First-principles data

compound & space group & theory & remark & energy relative to the Cmc21 structure [meV/atom] \\
\hline
BiPd & P63/mmc & WC & doubtful: it includes the strain energy of another functional's geometry & -6.43 \\
stannous oxide & #31 & rev-vdW-DF2 & - & -39.52 \\